At the HSE06 level, Sn_In with added H near the a-HfO2/a-In2O3 interface (in the amorphous In2O3, 0.3 Å away from interface 1) (remark: one site in one model; its depth differs with its charge; not checked against measurements) shows an energy change on passivation, atoms exchanged with H2 molecules, Fermi level at midgap of amorphous In2O3 (negative if exothermic) of -2.11 eV. According to HSE06, Ti on Ga's site with added H near the interface of amorphous HfO2 on amorphous InGa3Zn2O8 (3.0 Å into the amorphous InGa3Zn2O8 from interface 1) (remark: one site in one model; includes a wider rearrangement of the stack; not checked against measurements) has an energy change on passivation, atoms exchanged with H2 molecules, Fermi level at midgap of amorphous InGa3Zn2O8 (negative if exothermic) of -2.14 eV. At the HSE06 level, model 2 of the a-SiO2/a-InGaZnO4 interface with a nearby O vacancy and added H (in the amorphous InGaZnO4, 6.6 Å away from interface 1) (remark: one site in one model; a nearby site is lower; a lower state of another sort isn't counted; a lower structure may be missing; the passivant doesn't stay bonded at the defect; includes a wider rearrangement of the stack; its depth differs with its charge; not checked against measurements) shows an energy change on passivation, atoms exchanged with H2 molecules, Fermi level at midgap of amorphous InGaZnO4 (negative if exothermic) of -3.51 eV. At the HSE06+D3(BJ) level, Cl on S's site with added H near the interface of amorphous HfO2 on monolayer MoS2 (1.3 Å from interface 1, on the MoS2 monolayer side) (remark: one site in one model; not checked against measurements) shows a passivation reaction energy (negative if exothermic) exchanging atoms with H2 molecules (Fermi level at mid-gap of monolayer MoS2) of -1.47 eV. At the HSE06+D3(BJ) level, an O dangling bond (backed by two Al) with added H near the interface of amorphous Al2O3 on monolayer MoS2 (1.7 Å into the amorphous Al2O3 from interface 1) (remark: one site in one model; a lower structure may be missing; not checked against measurements) shows a passivation reaction energy (negative if exothermic) exchanging atoms with H2 molecules (Fermi level at mid-gap of monolayer MoS2) of -2.38 eV. At the HSE06 level, defect complex V_O + 2 H near the heterointerface of an amorphous Al2O3 film on amorphous In3GaZn2O8 (in the amorphous Al2O3, 5.2 Å away from interface 1) (remark: one site in one model; a nearby site is lower; a lower state of another sort isn't counted; a lower structure may be missing; the passivant doesn't stay bonded at the defect; not checked against measurements) shows an energy change on passivation, atoms exchanged with H2 molecules, Fermi level at midgap of amorphous In3GaZn2O8 (negative if exothermic) of -1.93 eV. According to r2SCAN, an N dangling bond (backed by two Si) with added H near the interface of SiO2 on Si3N4 (in the amorphous Si3N4, 3.7 Å away from interface 2) (remark: one site in one model; a lower structure may be missing; not checked against measurements) has an energy change on passivation, atoms exchanged with H2 molecules, Fermi level at midgap of amorphous Si3N4 (negative if exothermic) of -1.40 eV. According to HISS, an O vacancy with added H near the interface of amorphous HfO2 on amorphous InGaZn4O7 (0.9 Å into the amorphous InGaZn4O7 from interface 2) (remark: one site in one model; a nearby site is lower; a lower state of another sort isn't counted; a lower structure may be missing; the passivant doesn't stay bonded at the defect; includes a wider rearrangement of the stack; not checked against measurements) has an energy change on passivation, atoms exchanged with H2 molecules, Fermi level at midgap of amorphous InGaZn4O7 (negative if exothermic) of -2.94 eV. At the HSE06 level, defect complex V_O + 2 H near the heterointerface of an amorphous HfO2 film on amorphous InGaZnO4 (in the amorphous InGaZnO4, 6.3 Å away from interface 1) (remark: one site in one model; a nearby site is lower; a lower state of another sort isn't counted; a lower structure may be missing; the passivant doesn't stay bonded at the defect; includes a wider rearrangement of the stack; not checked against measurements) shows an energy change on passivation, atoms exchanged with H2 molecules, Fermi level at midgap of amorphous InGaZnO4 (negative if exothermic) of -3.52 eV. According to r2SCAN, an N dangling bond (backed by two Si) with added H near the interface of Si3N4 on Si(001) (3.4 Å into the amorphous Si3N4 from interface 1) (remark: one site in one model; a lower structure may be missing; not checked against measurements) has a passivation energy E_pass vs. molecular H2 (EF = Ev + Eg/2 of Si, exothermic if negative) of -1.21 eV. At the HISS level, a Si dangling bond (backed by three O) with added H near the interface of nitrided SiO2 on Si(110) (in the amorphous SiO2, 6.1 Å away from interface 1) (remark: one site in one model; a lower structure may be missing; the same calculation in HSE06 missed its lab check) shows a passivation energy E_pass vs. molecular H2 (EF = Ev + Eg/2 of Si, exothermic if negative) of -2.02 eV. At the r2SCAN level, Hf_Zn with added H near the a-Al2O3/a-InGaZn4O7 interface (in the amorphous InGaZn4O7, 2.3 Å away from interface 1) (remark: one site in one model; not checked against measurements) shows an energy change on passivation, atoms exchanged with H2 molecules, Fermi level at midgap of amorphous InGaZn4O7 (negative if exothermic) of -0.83 eV. According to HISS, an N dangling bond (backed by three Ga) with added H near the interface of SiO2 on GaN(1-100) (GaN side of interface 2, d = 0.9 Å) (remark: one site in one model; a lower structure may be missing; not checked against measurements) has an energy of reaction for passivation, with the atomic chemical potential fixed by H2 molecules and EF at the centre of the GaN band gap (negative if energy is released) of -2.67 eV. At the r2SCAN level, oxygen vacancy with incorporated hydrogen near the interface between amorphous Al2O3 and the amorphous InGaZnO4 beneath it (in the amorphous InGaZnO4, 2.5 Å away from interface 2) (remark: one site in one model; a nearby site is lower; a lower state of another sort isn't counted; a lower structure may be missing; the passivant doesn't stay bonded at the defect; includes a wider rearrangement of the stack; its depth differs with its charge; not checked against measurements) shows an energy change on passivation, atoms exchanged with H2 molecules, Fermi level at midgap of amorphous InGaZnO4 (negative if exothermic) of -2.38 eV. According to HSE06, a C dangling bond (backed by three Si) with added H near the interface of SiO2 on the polar faces of 4H-SiC (model 3) (0.9 Å into the 4H-SiC from interface 2, the C face, (000-1), of 4H-SiC against SiO2) (remark: one site in one model; a lower structure may be missing; this method missed its lab check) has an energy of the passivation reaction with atoms taken from or returned to H2 molecules, for a Fermi level in the middle of the 4H-SiC band gap (negative when exothermic) of -2.10 eV. According to HISS, an O vacancy with added H near the interface of amorphous Al2O3 on amorphous InGa3Zn2O8 (0.8 Å into the amorphous InGa3Zn2O8 from interface 2) (remark: one site in one model; a lower structure may be missing; the passivant doesn't stay bonded at the defect; includes a wider rearrangement of the stack; not checked against measurements) has an energy change on passivation, atoms exchanged with H2 molecules, Fermi level at midgap of amorphous InGa3Zn2O8 (negative if exothermic) of -2.01 eV. At the r2SCAN level, a Ge dangling bond (backed by two Si and one Ge) with added H near the interface of SiO2 on relaxed Si0.75Ge0.25(001) (0.9 Å into the Si0.75Ge0.25 from interface 1) (remark: one site in one model; a lower structure may be missing; the same calculation in HSE06 missed its lab check) shows an energy of reaction for passivation, with the atomic chemical potential fixed by H2 molecules and EF at the centre of the Si0.75Ge0.25 band gap (negative if energy is released) of -0.89 eV. According to HISS, a Ga dangling bond (backed by two As and one O) with added H near the interface of Al2O3 on cation-terminated In0.5Ga0.5As(001) (bottom cation-terminated (001) In0.5Ga0.5As/Al2O3 interface #2, site 0.3 Å into In0.5Ga0.5As) (remark: one site in one model; a lower structure may be missing; not checked against measurements) has an energy of reaction for passivation, with the atomic chemical potential fixed by H2 molecules and EF at the centre of the In0.5Ga0.5As band gap (negative if energy is released) of 0.09 eV. According to HSE06+D3(BJ), a dangling bond on twofold Al-coordinated O with H added near the interface between amorphous Al2O3 and a WSe2 monolayer (in the amorphous Al2O3, 1.5 Å away from interface 1) (remark: one site in one model; a lower structure may be missing; not checked against measurements) has a passivation reaction energy (negative if exothermic) exchanging atoms with H2 molecules (Fermi level at mid-gap of monolayer WSe2) of -0.57 eV. At the r2SCAN level, a Ge dangling bond (backed by two Si and one Ge) with added H near the interface of SiO2 on relaxed Si0.5Ge0.5(001) (Si0.5Ge0.5 side of interface 1, d = 1.4 Å) (remark: one site in one model; a lower structure may be missing; the same calculation in HSE06 missed its lab check) shows an energy of reaction for passivation, with the atomic chemical potential fixed by H2 molecules and EF at the centre of the Si0.5Ge0.5 band gap (negative if energy is released) of -0.75 eV. According to HSE06, a Ge dangling bond (backed by two Ge and one O) with added H near the interface of HfO2 on Ge(001) (0.3 Å into the Ge from interface 2, the lower (001) face of Ge against HfO2) (remark: one site in one model; a lower structure may be missing; not checked against measurements) has a passivation energy E_pass vs. molecular H2 (EF = Ev + Eg/2 of Ge, exothermic if negative) of -0.46 eV. At the HISS level, an In vacancy with added H near the interface of amorphous HfO2 on amorphous In3GaZn2O8 (3.2 Å into the amorphous In3GaZn2O8 from interface 1) (remark: one site in one model; includes a wider rearrangement of the stack; not checked against measurements) shows an energy change on passivation, atoms exchanged with H2 molecules, Fermi level at midgap of amorphous In3GaZn2O8 (negative if exothermic) of -2.45 eV.